First-principles data

VCo (No. 221); HSEsol; computed energy gap 0.0 eV
Rb<sub>2</sub>AuCl (No. 63), +2.4% uniaxial strain along [010]; r²SCAN; elastic strain energy 1.492 meV per atom; uniaxial stress (+ tensile, − compressive) 0.525 GPa